Computed values

1. Si in Fd3̄m, ordered alloy with carbon at a site fraction x = 1/16 on the silicon sublattice, neutral Si₁₅C supercell, space group F4̄3m, (111)[112̄] shear, all other stress components relaxed: HSE06 on r²SCAN geometries (remark: on a coarse k-mesh that may miss the band edges) E_g at the highest stress reached in r2SCAN (highest filled to lowest empty state, 0 if the impurity supplies carriers) 0.00 eV
2. AlN in P6₃mc, ordered alloy with sulfur at a site fraction x = 1/8 on the nitrogen sublattice, WZ structure, P3m1 Al₈N₇S cell, charge state q = 0, tension ∥ [0001], other σ_ij = 0: r2SCAN (remark: run without spin, though a magnetic state lies lower at the highest stress; on a k-mesh that may miss the band edges) calculated E_LUMO − E_HOMO at tensile strain ε = 0% (0 in case of carrier doping by the impurity) 0.00 eV, calculated E_LUMO − E_HOMO at tensile strain ε = 1% (0 in case of carrier doping by the impurity) 0.00 eV, calculated E_LUMO − E_HOMO at tensile strain ε = 2.5% (0 in case of carrier doping by the impurity) 0.00 eV, calculated E_LUMO − E_HOMO at tensile strain ε = 5% (0 in case of carrier doping by the impurity) 0.00 eV, calculated E_LUMO − E_HOMO at tensile strain ε = 7.5% (0 in case of carrier doping by the impurity) 0.00 eV, calculated E_LUMO − E_HOMO at tensile strain ε = 10% (0 in case of carrier doping by the impurity) 0.00 eV